Computed values

GeCu2O4 in Fddd, #70, (110)-plane biaxial strain: +2% by AM05+U → calculated smallest direct gap 1.599 eV
Ag2HgBr2I2 in P1, -0.75% biaxial strain in the (010) plane by revM11 → calculated band gap 6.69 eV